DFT results

Q: What does transition-state theory with Eckart tunneling on PBE0-D3(BJ)//ωB97X-D3(BJ) give for the vapor-phase protolysis SiH3N(CH3)2 + CH3SH -> SiH2(N(CH3)2)(SCH3) + H2 (remark: the same calculation in ωB97M-V missed its lab check on rates)?
A: The log10(k∞/cm³ molecule⁻¹ s⁻¹) at 100 °C is -33.9, the log10(k∞/cm³ molecule⁻¹ s⁻¹) at 200 °C is -29.9, the log10(k∞/cm³ molecule⁻¹ s⁻¹) at 300 °C is -27.2 and the log10(k∞/cm³ molecule⁻¹ s⁻¹) at 400 °C is -25.3.

Task: estimate the r2SCAN on HSE06 geometries result for a substitutional S impurity at the C site neighboring a substitutional Mg impurity at the Si site in 4H-CSi [No. 186] (4H polytype, charge +1, spin 1/2, on the quasi-cubic site of C and the quasi-cubic site of Si, about C1 symmetry, nucleus: Mg with 4 C at 2.02 to 2.57 Å and 1 S at 2.36 Å, part of the defect, 2.1 Å from the atom with the most spin).
Answer: e²qQ/h for ²⁵Mg -19.1 MHz and integrated spin magnetization in the atom's Voronoi volume 0.048 electrons

Task: estimate the PBEsol result for the band of the symmetric Si-O stretch of O bonded to two Si (mixed with the symmetric Si-C stretch of CH3 bonded to Si; one mode per cell) at the reacting site after the step O-H* + SiMe3(NMe2) → O-SiMe3* + HNMe2 on Si(111), with one OH on each top Si atom (1.2 nm² cell) (remark: not checked against measurements; an idealized termination; the product may have lower forms; rough, from few k-points).
Answer: IR intensity per cell summed over both in-plane directions 1.0 km/mol

Task: estimate the DD-RSH-CAM result for a substitutional Ru impurity at the Ge site in rutile GeO2 [No. 136] (remark: a charge may not be stable; a further charge may be stable).
Answer: highest stable charge q 2 e